Simulation summary

amorphous 3:2:1 indium-gallium-zinc oxide, O atom (bonded to 3 In; 3.20 Å from the defect) at interstitial H (charge +1; as a hydroxyl; nearest metals In at 2.5 Å, In at 2.5 Å, In at 2.6 Å, In at 3.1 Å and Ga at 3.3 Å); r2SCAN (remark: such values missed their lab check; a learned potential made the glass; the sign means little, as η is near 1); quadrupole coupling C_Q of ¹⁷O 4.31 MHz; field-gradient asymmetry η 0.93
RuCl2(CO)3(g) + 5/3 Al(CH3)3(g) → RuAl(s) + 2/3 AlCl3(g) + 5/2 C2H6(g) + 3 CO(g); CCSD(T) with measured sublimation enthalpies and rev-vdW-DF2's formation energy of the solid; reaction enthalpy at 298 K -3.67 eV
ferroelectric orthorhombic HfO2, Si-O pair (Si_Hf–O_i), charge +2, at a 3-fold site of O, C1 symmetry, local vibrational mode: the highest of 4, an asymmetric O-O-Si stretch; PBEsol at r2SCAN's lattice (remark: its lab check passed, but had no case like this); harmonic wavenumber 927 cm-1
cubic ordered Mg0.75Cd0.25Te [#215], P incorporated on the Mg sublattice (P_Mg), an ordered alloy; HSE06; distance from the P atom to its nearest neighbour, Te (charge +2) 2.61 Å; displacement of the P atom from the lattice site (charge +2) 0.02 Å; distance from the P atom to its nearest neighbour, Te (charge 0) 2.70 Å; displacement of the P atom from the lattice site (charge 0) 0.57 Å; distance from the P atom to its nearest neighbour, Te (charge -1) 2.65 Å; displacement of the P atom from the lattice site (charge -1) 1.06 Å
antipolar orthorhombic (Pbca) ZrO2, clamped to the polar phase's (011) plane at -3% biaxial strain, in its own lowest orientation; r2SCAN+rVV10 (remark: not checked against measurements); energy relative to the polar Pca21 film -18.4 meV per formula unit
Ge-doped 2H-MoTe2 (P63/mmc) with 2.08% of Te sites substituted (5.4×10²⁰ cm⁻³), bulk layered crystal, periodic array of neutral dopants, at the undoped r2SCAN+rVV10 lattice, no spin-orbit coupling; r2SCAN on r2SCAN+rVV10 geometries (remark: not checked against measurements); calculated change in the band gap on doping (between the host-like band edges) 0.022 eV
MgO, Au incorporated on the Mg sublattice (Au_Mg), net spin 2 μB at charge +1 and 1 μB at charge 0; HSE06 (remark: the spin is unsure); mass-weighted displacement ΔQ between the charge states (+1/0) 1.53 amu^½ Å; largest displacement of an atom between the charge states (+1/0) 0.20 Å
α-cristobalite SiO2(101) slab with single (Q3) silanols at a coverage of 4.9 nm⁻², V atom (in C3H7O2V; bonded to 2 O, and to 2 O of the surface) of the adsorbed product of the step O-VO(OiPr)2* + H → O-VO(OiPr)* + iPrOH (earlier: VO(OiPr)3 binds at O-H and loses OiPr as iPrOH), coverage 0.61 per nm²; HSE06 ΔSCF on r2SCAN+rVV10 geometries (remark: its lab check passed, but had no case like this; its calibration, in a metal, may not carry over; the product may have lower forms; about the mean of a spin-split line; less sure for a transition metal in a compound); core-level V 2p3/2 binding energy (from the vacuum level of the adsorbate-free surface, calibrated to one measured line) 521.43 eV